First-principles data

compound	space group	case	theory	remark	result
Ba₂V₃O₉	P2₁	+1% biaxial strain in the (001) plane	HSE12	-	highest spin magnetic moment among all atomic sites 0.788 μ_B; strain energy per atom 1.053 meV/atom; mean in-plane stress (negative in compression) 1.113 GPa
A15 Nb₃Ge	-	+1.5% uniaxial strain along [110], other dimensions held	r²SCAN	-	⟨d_NN⟩ 2.648 angstrom; maximum distance from Ge to its first-shell neighbors 2.906 angstrom
ZrMo	P4/nmm	-	r²SCAN	-	e-ph resistivity at 300 K (I ∥ ab) 22.69 μΩ-cm; phonon resistivity ρ_ph parallel to c at T = 300 K 35.56 μΩ-cm; λ_ep 0.650; conduction-electron mean free path at 300 K 4.122 nm
Sr₂LaFeO₆	Fm3̄m	on the lattice of Ba2LaFeO6	HSE	-	⟨d_NN⟩ 2.130 angstrom; average of the 12 shortest interatomic distances from the Sr site 2.969 angstrom
VAl₂	Cmmm	-	r²SCAN	-	ρ(300 K) 26 μΩ-cm
Ag₅AuCu₂	I4/mmm	-	EAM (force field)	-	K_0 122 GPa
Ti3Ru5	P-6m2	-	MS2	doubtful: it includes the strain energy of another functional's geometry	ΔE_f -0.1 eV per atom
ordered Ti₂Ga₀.₅In₀.₅	P6̄m2	-	GGA-PBEsol	-	volume per atom 17 A^3/atom